{"compound": "monoclinic (P21/c) ZrO2", "system": "clamped to the polar phase's (001) plane at +3% biaxial strain, in its own lowest orientation", "method": "r2SCAN+rVV10", "mean Bader charge on Zr atoms [e]": 2.68, "mean Bader charge on O atoms [e]": -1.34}
{"compound": "tetragonal (P42/nmc) HfO2 with Zr on 25% of the cation sites", "system": "stress-free, one quasi-random Hf24Zr8O64 cell", "method": "r2SCAN+rVV10", "mean Bader charge on Zr atoms [e]": 2.70, "mean Bader charge on Hf atoms [e]": 2.74, "mean Bader charge on O atoms [e]": -1.36}
{"compound": "N-substituted t-phase ZrO2 (space group P42/nmc), 3.12% of anion sites N, 1.56% of O sites vacant for charge compensation", "system": "clamped to the polar phase's (001) plane at 0% biaxial strain, in its own lowest orientation, Zr32O61N2 cell", "method": "r2SCAN+rVV10", "mean Bader charge on Zr atoms [e]": 2.68, "mean Bader charge on O atoms [e]": -1.35, "mean Bader charge on N atoms [e]": -1.74}
{"compound": "o-ZrO2 (Pca2₁, polar) with 1.56% of O sites vacant and uncompensated", "system": "stress-free, Zr32O63 cell", "method": "r2SCAN+rVV10", "mean Bader charge on Zr atoms [e]": 2.65, "mean Bader charge on O atoms [e]": -1.35}
{"compound": "Zr-doped monoclinic HfO2 (space group P21/c), 50% of cation sites, with the dopants filling adjacent cation planes one after another normal to the b axis of the polar phase", "system": "stress-free, Hf16Zr16O64 cell", "method": "r2SCAN+rVV10", "mean Bader charge on Zr atoms [e]": 2.69, "mean Bader charge on Hf atoms [e]": 2.72, "mean Bader charge on O atoms [e]": -1.35}